Simulation summary

DFT-PBEsol gives a neutral vacant Al site (VAl) (site 3 of 3) in Al3GaO6 (#146) (40 atoms per supercell) a net spin magnetic moment per cell of 2.999 Bohr magnetons and a maximum atom-resolved spin moment of 0.336 Bohr magnetons.
DFT-PBEsol gives a substitutional As impurity at the Se site (AsSe) in Mg2SSe (#115) (1 out of 8) a net spin magnetic moment per cell of 0.998 Bohr magnetons and a maximum atom-resolved spin moment of 0.288 Bohr magnetons.
DFT (r2SCAN) predicts that a substitutional Co impurity at the Li site (CoLi) in NaCl-type HLi (1 out of 27) has a net spin magnetic moment per cell of 2 Bohr magnetons and a maximum atom-resolved spin moment of 1.543 Bohr magnetons.
DFT (LDA) predicts that a neutral Al-on-As antisite (site 2 of 2) in Al4SbAs3 (P-42m) (under +1.5% of biaxial strain in the (001) plane, 64-atom cell) (remark: doubtful: the moment doesn't fit the electron count, so bands are partly filled on this k-mesh) has a net spin magnetic moment per cell of 1.766 Bohr magnetons and a maximum atom-resolved spin moment of 0.117 Bohr magnetons.
DFT-PBE predicts that a substitutional S impurity at the Cl site (SCl) in ClIPb (#62) (1 out of 8) has a net spin magnetic moment per cell of 0.996 Bohr magnetons and a maximum atom-resolved spin moment of 0.215 Bohr magnetons.
DFT-PBE predicts that a neutral vacant Ta site (VTa) in wolframite InO4Ta (24 atoms per supercell) has a net spin magnetic moment per cell of 5 Bohr magnetons.
DFT (LDA) gives a neutral vacant Ge site (VGe) in CGe2O2 (#119) (25 atoms per supercell) a net spin magnetic moment per cell of 2 Bohr magnetons and a maximum atom-resolved spin moment of 0.521 Bohr magnetons.
DFT-PBE predicts that a neutral In-on-Sb antisite (InSb) in zinc-blende InSb (32 atoms per supercell) (remark: doubtful: the moment doesn't fit the electron count, so bands are partly filled on this k-mesh) has a net spin magnetic moment per cell of 0.960 Bohr magnetons and a maximum atom-resolved spin moment of 0.203 Bohr magnetons.
WC predicts that a substitutional S impurity at the Br site (SBr) in rock-salt BrRb (#225) (doped with 12.5% sulfur) has a net spin magnetic moment per cell of 1 Bohr magnetons and a maximum atom-resolved spin moment of 0.849 Bohr magnetons.
DFT-PBEsol predicts that a substitutional Cu impurity at the Zn site (CuZn) (site 3 of 4) in MgO3Zn2 (#156) (doped with 8.33% copper) (remark: doubtful) has a net spin magnetic moment per cell of 0.998 Bohr magnetons and a maximum atom-resolved spin moment of 0.547 Bohr magnetons.
DFT-PBEsol predicts that a neutral vacant Hf site (VHf) in HfO4Zr (#11) (24 atoms per supercell) has a net spin magnetic moment per cell of 2 Bohr magnetons.
DFT (LDA) gives a substitutional Bi impurity at the Mo site (BiMo) (site 2 of 2) in Mo3S8W (#44) (1 out of 6) (remark: doubtful) a net spin magnetic moment per cell of 0.001 Bohr magnetons and a maximum atom-resolved spin moment of 0.000 Bohr magnetons.
DFT-PBE gives a substitutional Al impurity at the Sn site (AlSn) (next to 2 S and 4 Se) in SSeSn (#5) (1 out of 8) (remark: doubtful) a net spin magnetic moment per cell of 0.000 Bohr magnetons and a maximum atom-resolved spin moment of 0.000 Bohr magnetons.
r²SCAN+D3(BJ) gives a neutral vacant In site (VIn) (site 1 of 2) in AlGaIn2P4 (#82) (32 atoms per supercell) (remark: doubtful) a net spin magnetic moment per cell of 0.182 Bohr magnetons and a maximum atom-resolved spin moment of 0.023 Bohr magnetons.
AM05 gives Ta substituting for Zr (site 1 of 2) in HfZr3O8 (Amm2) (1 in 6) a net spin magnetic moment per cell of 0.952 Bohr magnetons and a maximum atom-resolved spin moment of 0.589 Bohr magnetons.
DFT-PBE predicts that a substitutional Mn impurity at the Si site (MnSi) in zinc-blende GeSi (1 out of 27) has a net spin magnetic moment per cell of 3 Bohr magnetons and a maximum atom-resolved spin moment of 3.188 Bohr magnetons.
DFT (LDA) predicts that a neutral P vacancy (site 2 of 2) in Li8P2BrCl (P2/m) (24-atom cell) (remark: doubtful: the moment doesn't fit the electron count, so bands are partly filled on this k-mesh) has a net spin magnetic moment per cell of 0.713 Bohr magnetons and a maximum atom-resolved spin moment of 0.024 Bohr magnetons.
PBEsol0 predicts that a neutral I vacancy in CsRbI2 (R-3m) (28-atom cell) (remark: doubtful) has a net spin magnetic moment per cell of 1 Bohr magnetons.
DFT-PBEsol gives a substitutional As impurity at the S site (AsS) (site 3 of 3) in a sheet of Hf4S10Zr (doped with 10% arsenic) (remark: doubtful) a net spin magnetic moment per cell of 0.199 Bohr magnetons and a maximum atom-resolved spin moment of 0.047 Bohr magnetons.
DFT-PBE predicts that a neutral Mg vacancy in MgZnO2 (P3m1) (under +2% of biaxial strain in the (0001) plane, 36-atom cell) has a net spin magnetic moment per cell of 1.997 Bohr magnetons and a maximum atom-resolved spin moment of 0.325 Bohr magnetons.
DFT-PBEsol predicts that a substitutional vanadium impurity at the Ti site in HfO6Pb2Ti (#25) (1 out of 4) has a net spin magnetic moment per cell of 1 Bohr magnetons and a maximum atom-resolved spin moment of 0.632 Bohr magnetons.
DFT-PBEsol gives a substitutional Mo impurity at the Ta site (MoTa) in orthorhombic LaO4Ta (1 out of 4) a net spin magnetic moment per cell of 1 Bohr magnetons and a maximum atom-resolved spin moment of 0.681 Bohr magnetons.
DFT-PBEsol predicts that a substitutional Mn impurity at the Cu site (MnCu) (site 2 of 2) in CdCu2Se4Si (#82) (doped with 25% manganese) has a net spin magnetic moment per cell of 4.094 Bohr magnetons and a maximum atom-resolved spin moment of 3.755 Bohr magnetons.
DFT-PBEsol gives a substitutional Ga impurity at the Ni site (GaNi) in Al2CoNi (#12) ((001)-oriented, in-plane biaxial strain of +0.5%, 1 of 8 sites doped) (remark: doubtful) a net spin magnetic moment per cell of 1.804 Bohr magnetons.